We ran GGA-PBEsol on Ga2WNb2Ta [P4mm] ((1,1) superlattice) and found that its ΔHf is -0.13 eV atom⁻¹.
We ran HSE on MgAgCaSr [Pm] ((1,1) superlattice) and found that its calculated Eg is 0.00 eV.
We ran LDA on CrTiNa2Se4 [P2/m] (remark: doubtful: it includes the strain energy of another functional's geometry) and found that its ΔHf is -0.91 eV atom⁻¹.
We ran GGA-PBEsol on BaSrO4 [P-1] (2 + 2 superlattice) and found that its ΔHf is -1.97 eV atom⁻¹.
When a sheet of PbSnSe2 is calculated with r2SCAN+rVV10, the calculated lowest direct bandgap is 1.244 eV.
When BiAl2Rb2AsH2 [Pc] ((2,2) superlattice) is calculated with TASK, the electron effective mass is 0.17 m_e.
We ran r²SCAN on Al2CoTi2 [I4mm] and found that its ΔHf is -0.44 eV atom⁻¹.
We ran HSE12 on a 2D sheet of In2Ca2S5 (bilayer, 180° twist, S on top of S) and found that its VBM depth below vacuum is 6.43 eV.